Co3PtGa5 in R3m, gap: HSE06; r2SCAN, with independent particles; thickness for OD 3 at 193 nm: 44 nm; Re(ñ) of the film at 193 nm: 2.10; film extinction coefficient at 193 nm: 2.37
In₄HgAs₅ in I-4, gap: HSE06; r2SCAN, with independent particles; thickness for OD 3 at 193 nm: 48 nm; Re(ñ) of the film at 193 nm: 1.33; film extinction coefficient at 193 nm: 2.28
YOs2Ge2 in I4/mmm, gap: HSE06; PBEsol, with independent particles; thickness for OD 3 at 193 nm: 48 nm; Re(ñ) of the film at 193 nm: 2.34; film extinction coefficient at 193 nm: 2.15
Zn₃CdMg₂Sr₃Sb₆ in P31m, gap: HSE06; r2SCAN with the gap of HSE06, with independent particles; thickness for OD 3 at 193 nm: 49 nm; Re(ñ) of the film at 193 nm: 0.87; film extinction coefficient at 193 nm: 2.31
Au₁₂Re₃WTa₈ in P4/mmm, gap: HSE06; r2SCAN, with independent particles; thickness for OD 3 at 193 nm: 45 nm; Re(ñ) of the film at 193 nm: 1.67; film extinction coefficient at 193 nm: 2.39
Ag₂SrSiSe₄ in I222, gap: HSE06; r2SCAN with the gap of HSE06, with independent particles; thickness for OD 3 at 193 nm: 59 nm; Re(ñ) of the film at 193 nm: 2.28; film extinction coefficient at 193 nm: 1.76
Bi₂O₂Te (bismuth oxytelluride) in I4/mmm, gap: HSE06; r2SCAN with the gap of HSE06, with independent particles; thickness for OD 3 at 193 nm: 54 nm; Re(ñ) of the film at 193 nm: 1.27; film extinction coefficient at 193 nm: 2.06
Ir2Pt4InSn in P4/mmm, gap: HSE06; PBEsol, with independent particles; thickness for OD 3 at 193 nm: 59 nm; Re(ñ) of the film at 193 nm: 2.03; film extinction coefficient at 193 nm: 1.77
Pt4SeS3 in P-42m, gap: HSE06; r2SCAN with the gap of HSE06, with independent particles; thickness for OD 3 at 193 nm: 75 nm; Re(ñ) of the film at 193 nm: 2.24; film extinction coefficient at 193 nm: 1.38
Mo3O3N in P63/m, gap: HSE06; r2SCAN, with independent particles; thickness for OD 3 at 193 nm: 79 nm; Re(ñ) of the film at 193 nm: 2.33; film extinction coefficient at 193 nm: 1.31
TaHgSeS in Pc, gap: HSE06; r2SCAN+rVV10, with independent particles; thickness for OD 3 at 193 nm: 52 nm; Re(ñ) of the film at 193 nm: 2.02; film extinction coefficient at 193 nm: 2.04
Bi2Nb9O7 in I4mm, gap: HSE06; r2SCAN, with independent particles; thickness for OD 3 at 193 nm: 54 nm; Re(ñ) of the film at 193 nm: 1.44; film extinction coefficient at 193 nm: 2.04
Ta2OsAl3 in P63/mmc, gap: HSE06; PBEsol, with independent particles; thickness for OD 3 at 193 nm: 54 nm; Re(ñ) of the film at 193 nm: 2.17; film extinction coefficient at 193 nm: 1.93
Mn₁₉Co₄S₁₄ in P-4m2, gap: HSE06; r2SCAN, with independent particles; thickness for OD 3 at 193 nm: 87 nm; Re(ñ) of the film at 193 nm: 1.96; film extinction coefficient at 193 nm: 1.22
Fe₂WB₂ in P4/mbm, gap: HSE06; r2SCAN, with independent particles; thickness for OD 3 at 193 nm: 50 nm; Re(ñ) of the film at 193 nm: 2.12; film extinction coefficient at 193 nm: 2.10
Mo₂NbTa₃C₂N₄ in P3m1, gap: HSE06; r2SCAN, with independent particles; thickness for OD 3 at 193 nm: 43 nm; Re(ñ) of the film at 193 nm: 2.55; film extinction coefficient at 193 nm: 2.39
Mo₂SiAs in P-6m2, gap: HSE06; PBEsol, with independent particles; thickness for OD 3 at 193 nm: 38 nm; Re(ñ) of the film at 193 nm: 2.75; film extinction coefficient at 193 nm: 2.67
La₂HPO₂ in Cmcm, gap: HSE06; r2SCAN+D4 with the gap of HSE06, with independent particles; thickness for OD 3 at 193 nm: 87 nm; Re(ñ) of the film at 193 nm: 2.61; film extinction coefficient at 193 nm: 1.18
AlBiBa₂Te₃Se₂ in Pnma, gap: HSE06; r2SCAN with the gap of HSE06, with independent particles; thickness for OD 3 at 193 nm: 58 nm; Re(ñ) of the film at 193 nm: 1.60; film extinction coefficient at 193 nm: 1.87
Ag₃PS₄ (silver thiophosphate) in Pmn2₁, gap: HSE06; r2SCAN+rVV10 with the gap of HSE06, with independent particles; thickness for OD 3 at 193 nm: 77 nm; Re(ñ) of the film at 193 nm: 2.29; film extinction coefficient at 193 nm: 1.35
In₆AgPt₃ in P-3m1, gap: HSE06; PBEsol, with independent particles; thickness for OD 3 at 193 nm: 54 nm; Re(ñ) of the film at 193 nm: 1.36; film extinction coefficient at 193 nm: 2.02
MgCa₄Sr₅Te₁₀ in R-3m, gap: HSE06; r2SCAN with the gap of HSE06, with independent particles; thickness for OD 3 at 193 nm: 52 nm; Re(ñ) of the film at 193 nm: 2.02; film extinction coefficient at 193 nm: 2.04
Ir5Se8 in C2/m, gap: HSE06; r2SCAN+rVV10, with independent particles; thickness for OD 3 at 193 nm: 56 nm; Re(ñ) of the film at 193 nm: 2.08; film extinction coefficient at 193 nm: 1.89
Ti₂CsSbO₆ in R3, gap: HSE06; r2SCAN with the gap of HSE06, with independent particles; thickness for OD 3 at 193 nm: 87 nm; Re(ñ) of the film at 193 nm: 2.31; film extinction coefficient at 193 nm: 1.19